Calculated properties

Calculations on Ca at the Σ5 (210)[001] symmetric tilt grain boundary in bcc Mo (substituting on the most open Mo site, one solute atom per 0.89 nm²) with r2SCAN meta-GGA (remark: this method missed its lab check) yield a segregation energy relative to a substitutional site in bulk Mo (negative = favorable segregation) of -1.54 eV.